Calculated properties

## InGaZnO4 in the amorphous state, O vacancy (charge +1; the missing O was bonded to 3 In and 1 Zn; nearest metals In at 2.1 Å, In at 2.3 Å, In at 2.4 Å, Zn at 2.4 Å and Zn at 3.0 Å)
r²SCAN results
remark: not checked against measurements; a learned potential made the glass; it may ionize in a larger cell; this form is never the stable one in HSE06
overall ESR hyperfine broadening from In, Ga and H nuclei (standard deviation σ): 329.8 mT
standard deviation of the full EPR spectrum due to In, Ga and H hyperfine splittings excluding the largest-contributing nucleus: 60.9 mT
participation ratio P of the spin distribution (~170-atom cell, whole cell = 1): 0.069